Calculated properties

## TbN(100) [Fm-3m] with a PtO2(100) [Pnnm] overlayer
r²SCAN+rVV10 results
work of separation: 1.84 J/m²
shortest distance across: 2.19 Å
interface dipole: 3.28 eV